Simulation summary

Calculations on Ca2TaMoO6 (P21/c) with r²SCAN yield a net magnetic moment of 0.00 μB/atom.